Computed values

Formula; Symmetry; Theory; E_f [eV/atom]
orthorhombic MnCoAlIn; Imma; PET-OMat-S (machine-learned potential); 0.0
tetragonal AlIn2Ga5As8; I-4m2; DFT-PBEsol; -0.3